Computed values

Within LDA, AgCl6Cs2Ir in Fm-3m is found to have a volume of 24.0 Å³/atom. Within SG4, Sr2SeTe in R3m is found to have a volume of 33.1 Å³/atom.